DFT results

According to PET-MAD-S 1.6 (machine-learned potential), Al3AsBP3 in Cm has a G_Hill of 59.39 GPa, a polycrystalline Young's modulus (Hill) of 145.9 GPa, a highest Γ-point phonon frequency of the simulation cell of 644.4 cm-1, an Al3BAs4–Al3BP4 mixing energy (Cm endmembers as reference) of -23.70 meV per atom, an isotropic Poisson ratio (VRH) of 0.228 and an empirically estimated Vickers hardness of 8.968 GPa. According to PBEsol, CaAg2SnS4 in I-42m has a G_Hill of 8.88 GPa, a polycrystalline Young's modulus (Hill) of 25.21 GPa, an elastic stiffness coefficient c11 of 70.06 GPa, an elastic stiffness coefficient c12 of 63.67 GPa and an elastic stiffness coefficient c13 of 48.49 GPa. At the PET-OMat-S (machine-learned potential) level, Co6FeGa5 in Cmmm shows a G_Hill of 67.37 GPa, a polycrystalline Young's modulus (Hill) of 178.6 GPa, an isotropic Poisson ratio (VRH) of 0.325, a longitudinal acoustic velocity (polycrystalline average) of 5.430 km/s, a polycrystalline shear wave velocity of 2.763 km/s and a Debye temperature from elastic wave velocities of 403.9 K. At the SevenNet-0 (machine-learned potential) level, PtSSc6Se in P-6 shows a G_Hill of 31.50 GPa, a polycrystalline Young's modulus (Hill) of 85.53 GPa, a highest Γ-point phonon frequency of the simulation cell of 266.3 cm-1, a Sc6PtSe2–Sc6PtS2 mixing energy (P-62m endmembers as reference) of 1.040 meV per atom, an isotropic Poisson ratio (VRH) of 0.358 and a longitudinal acoustic velocity (polycrystalline average) of 5.101 km/s. According to SevenNet-l3i5 (machine-learned potential), Cu2O3 in Fdd2 has a G_Hill of 37.82 GPa, a polycrystalline Young's modulus (Hill) of 98.78 GPa, an isotropic Poisson ratio (VRH) of 0.306, a longitudinal acoustic velocity (polycrystalline average) of 4.926 km/s, a polycrystalline shear wave velocity of 2.605 km/s and a Debye temperature from elastic wave velocities of 396.7 K. According to PET-OMAD-S (machine-learned potential), Cu5Pd6Ta in Cmmm has a G_Hill of 66.35 GPa, a polycrystalline Young's modulus (Hill) of 176.9 GPa, an isotropic Poisson ratio (VRH) of 0.333, a longitudinal acoustic velocity (polycrystalline average) of 4.767 km/s, a polycrystalline shear wave velocity of 2.384 km/s and a Debye temperature from elastic wave velocities of 334.6 K. According to MACE-MPA-0 (machine-learned potential), Hf3NbCN2 in I4mm has a G_Hill of 127.6 GPa, a polycrystalline Young's modulus (Hill) of 324.5 GPa, an elastic stiffness coefficient c11 of 444.2 GPa, an elastic stiffness coefficient c12 of 149.8 GPa, an elastic stiffness coefficient c13 of 139.8 GPa and an elastic stiffness coefficient c33 of 387.1 GPa. At the MACE-MPA-0 (machine-learned potential) level, HfPTe in Immm shows a G_Hill of 34.90 GPa, a polycrystalline Young's modulus (Hill) of 86.41 GPa, an isotropic Poisson ratio (VRH) of 0.238, a longitudinal acoustic velocity (polycrystalline average) of 3.528 km/s, a polycrystalline shear wave velocity of 2.068 km/s and a Debye temperature from elastic wave velocities of 240.5 K. At the PET-MAD-S 1.6 (machine-learned potential) level, Al2Ca6GaLa3N3 in C2/m shows a G_Hill of 38.74 GPa, a polycrystalline Young's modulus (Hill) of 95.16 GPa, a highest Γ-point phonon frequency of the simulation cell of 382.4 cm-1, a Ca2LaAlN–Ca2LaGaN mixing energy (P4/mmm endmembers as reference) of 0.489 meV per atom, an isotropic Poisson ratio (VRH) of 0.228 and a longitudinal acoustic velocity (polycrystalline average) of 5.403 km/s. According to SevenNet-0 (machine-learned potential), Al2O6ScY in Pmn21 has a G_Hill of 103.2 GPa, a polycrystalline Young's modulus (Hill) of 263.8 GPa, a highest Γ-point phonon frequency of the simulation cell of 707.0 cm-1, a ScAlO3–YAlO3 mixing energy (Pnma endmembers as reference) of 10.08 meV per atom, an isotropic Poisson ratio (VRH) of 0.278 and a longitudinal acoustic velocity (polycrystalline average) of 8.456 km/s. At the PET-OMat-S (machine-learned potential) level, Cu2YZr3 in P4mm shows a G_Hill of 34.27 GPa, a polycrystalline Young's modulus (Hill) of 90.81 GPa, an elastic stiffness coefficient c11 of 130.5 GPa, an elastic stiffness coefficient c12 of 52.38 GPa, an elastic stiffness coefficient c13 of 74.86 GPa and an elastic stiffness coefficient c33 of 113.8 GPa. According to MACE-MPA-0 (machine-learned potential), ordered MgAs0.75P1.25 in P1 has a G_Hill of 16.22 GPa, a polycrystalline Young's modulus (Hill) of 44.32 GPa, a highest Γ-point phonon frequency of the simulation cell of 369.8 cm-1, a MgP2–MgAs2 mixing energy (Pna21 endmembers as reference) of 27.07 meV per atom, an isotropic Poisson ratio (VRH) of 0.366 and a longitudinal acoustic velocity (polycrystalline average) of 5.363 km/s. According to SevenNet-l3i5 (machine-learned potential), CaCdO5Sr3 in Cm has a G_Hill of 46.13 GPa, a polycrystalline Young's modulus (Hill) of 117.5 GPa, a highest Γ-point phonon frequency of the simulation cell of 436.3 cm-1, a CdSr4O5–CdCa4O5 mixing energy (C2/m endmembers as reference) of 13.65 meV per atom, an isotropic Poisson ratio (VRH) of 0.274 and a longitudinal acoustic velocity (polycrystalline average) of 5.396 km/s. According to r2SCAN, CdCs2F6Ni in Fm-3m (remark: not the ground state) has a G_Hill of 35.61 GPa, a polycrystalline Young's modulus (Hill) of 92.08 GPa, an elastic stiffness coefficient c11 of 124.2 GPa, an elastic stiffness coefficient c12 of 49.10 GPa, an elastic stiffness coefficient c44 of 34.36 GPa and a max. atomic spin moment ms of 1.764 μ_B. According to PET-OMAD-S (machine-learned potential), Cd5SSe4 in I-4 has a G_Hill of 14.47 GPa, a polycrystalline Young's modulus (Hill) of 39.79 GPa, an elastic stiffness coefficient c11 of 68.81 GPa, an elastic stiffness coefficient c12 of 42.74 GPa, an elastic stiffness coefficient c13 of 47.57 GPa and an elastic stiffness coefficient c33 of 63.56 GPa. According to PBEsol, K2Cd2SSe2 in C2/m has a G_Hill of 8.05 GPa, a polycrystalline Young's modulus (Hill) of 21.41 GPa, a highest Γ-point phonon frequency of the simulation cell of 335.4 cm-1, an isotropic Poisson ratio (VRH) of 0.329, a longitudinal acoustic velocity (polycrystalline average) of 2.807 km/s and a polycrystalline shear wave velocity of 1.416 km/s.